Calculations on Mg1 O6 Y2 Zr1 (P2$_1$/c) with r2SCAN yield a formation energy from the elements of -3.62 eV atom⁻¹. Calculations on Mn2 Pd3 (I4/mmm) with r2SCAN yield a formation energy from the elements of -0.48 eV atom⁻¹. Calculations on Ti4O5 (I4/m) with r2SCAN+U yield a formation energy from the elements of -2.90 eV atom⁻¹. Calculations on Ra2CoNi4Si4 (C2/m) with r2SCAN yield a formation energy from the elements of -0.44 eV atom⁻¹. Calculations on Si2 Te1 (Cmcm) with r2SCAN+D4 yield a formation energy from the elements of 0.00 eV atom⁻¹. With r2SCAN, we obtain for Mn2 Ni1 S4 (Fd$\bar{3}$m) a formation energy from the elements of -0.82 eV atom⁻¹. Calculations on vanadyl selenite (P2$_1$/c) with r2SCAN yield a formation energy from the elements of -1.69 eV atom⁻¹. With r2SCAN+rVV10, we obtain for Cu1 N2 P1 (I$\bar{4}$2d) a formation energy from the elements of -0.33 eV atom⁻¹. With r2SCAN, we obtain for Au1 Ba1 N1 Sr1 (R3m) a formation energy from the elements of -0.71 eV atom⁻¹. Calculations on cobalt arsenide sulfide (Pmn2$_1$) with r2SCAN yield a formation energy from the elements of -0.48 eV atom⁻¹. With r2SCAN, we obtain for AgMgGaTe3 (Cm) a formation energy from the elements of -0.55 eV atom⁻¹. With r2SCAN, we obtain for Br2 Na4 O1 (I4/mmm) a formation energy from the elements of -1.63 eV atom⁻¹. With r2SCANh, we obtain for Ca3 O7 Ti2 (Cmc2$_1$) a formation energy from the elements of -3.42 eV atom⁻¹. When Ca3 O7 Ti2 (Cmc21) is measured, the formation enthalpy is -3950.5 kJ/mol, or -3.412 eV/atom (298 K). Calculations on S1 Sb2 (P$\bar{3}$m1) with vdW-DF-cx yield a formation energy from the elements of -0.13 eV atom⁻¹. Calculations on S1 Se1 Zr1 (P2$_1$/m) with r2SCAN+rVV10 yield a formation energy from the elements of -1.68 eV atom⁻¹. Calculations on Hf1 Mo6 Ta5 (Immm) with r2SCAN yield a formation energy from the elements of -0.15 eV atom⁻¹. With r2SCAN, we obtain for Al5 Li1 S8 (P$\bar{4}$2m) a formation energy from the elements of -1.30 eV atom⁻¹. Calculations on Pb1 Te1 Y2 (R$\bar{3}$m) with r2SCAN+rVV10 yield a formation energy from the elements of -1.21 eV atom⁻¹. Calculations on Fe2 Ga3 Mn4 (I4/mmm) with r2SCAN yield a formation energy from the elements of -0.12 eV atom⁻¹. With r2SCAN, we obtain for Sc2SeS (R3m) a formation energy from the elements of -1.98 eV atom⁻¹. With r2SCAN, we obtain for Ag2 Er3 Ga9 (Immm) a formation energy from the elements of -0.47 eV atom⁻¹. Calculations on WMoO4 (P21/c) with r2SCAN+U yield a formation energy from the elements of -2.07 eV atom⁻¹. With r2SCAN, we obtain for L21 Ru$_2$FeSn a formation energy from the elements of -0.10 eV atom⁻¹. With r2SCAN+rVV10, we obtain for Ga4 Se3 Te1 (P6$_3$mc) a formation energy from the elements of -0.58 eV atom⁻¹.